Calculated properties

## Ga₆N₅P (space group R3, rhombohedral), point defect V_Ga⁰ (site 3 of 4), 24-atom supercell, elemental reference states
r2SCAN+D4 results
remark: doubtful: it includes the strain energy of another functional's geometry
E_f: 4.83 eV

## K5AuI4 (space group I4/mmm), neutral Li interstitial, 30-atom cell, from the pure elements
SCAN results
remark: doubtful: it includes the strain energy of another functional's geometry
E_f: 0.94 eV